First-principles data

Calculations on a near-interface oxygen vacancy at SiO2/4H-SiC(11-20) (3.9 Å into the amorphous SiO2 from interface 1, at a site bonded to 2 Si) with HSE06 (remark: one site in one model; one charge is only metastable; this method missed its lab check) yield a transition level above valence band of 4H-SiC (+1/0) of -1.45 eV, a transition level below conduction band of 4H-SiC (+1/0) of 4.59 eV, a transition level above valence band of amorphous SiO2 (+1/0) of 0.87 eV and a transition level below conduction band of amorphous SiO2 (+1/0) of 6.61 eV.